DFT results

α-Si3N4 (space group P31c) (+1.5% biaxial strain in the (0001) plane, other dimensions held) was studied in GFN1-xTB (tight binding), where its hole mass (harmonic mean over directions) equals 2.420 m_e. MgSiO3 (space group R32) was studied in PBE+D3(BJ) (remark: doubtful), where its hole mass (harmonic mean over directions) equals 2.674 m_e. Within DFT-PBEsol, B4PN3 (space group P-43m) is found to have a hole mass (harmonic mean over directions) of 0.412 m_e, a shear modulus (Hill average) of 267.4 GPa, a Young's modulus (Hill average) of 613.5 GPa, an elastic constant C11 of 578.1 GPa and an elastic constant C12 of 145.5 GPa. Ga4PAs3 (space group I-42m) (-3% biaxial strain in the (001) plane) was studied in TASK, where its hole mass (harmonic mean over directions) equals 0.175 m_e. Within mBJ, MgSnO3 (space group P4mm) (remark: doubtful) is found to have a hole mass (harmonic mean over directions) of 3.247 m_e. Within GFN1-xTB (tight binding), W2Mo2S3Se5 (space group Cm) (+2% biaxial strain in the (100) plane, other dimensions held) is found to have a hole mass (harmonic mean over directions) of 1.305 m_e. Within DFT-PBEsol, Si2GeO6 (space group C2) (remark: doubtful) is found to have a hole mass (harmonic mean over directions) of 3.359 m_e. A sheet of HfSn3Se6S2 (+1.5% biaxial strain in its plane) was studied in optB86b-vdW (remark: doubtful), where its hole mass (harmonic mean over directions) equals 0.444 m_e. Within DFT-PBEsol, Hf3ZrO8 (space group P-4m2) (remark: doubtful) is found to have a hole mass (harmonic mean over directions) of 1.256 m_e. Within DFT-PBEsol, Y3AlO6 (space group Cm) (-1.2% biaxial strain in the (001) plane) (remark: doubtful) is found to have a hole mass (harmonic mean over directions) of 3.106 m_e. Within DFT-PBE, InCu7O4 (space group C2/m) (+2.4% biaxial strain in the (001) plane) is found to have a hole mass (harmonic mean over directions) of 1.348 m_e. SnSiO4 (space group R-3m) was studied in r2SCAN+rVV10 (remark: doubtful), where its hole mass (harmonic mean over directions) equals 3.701 m_e.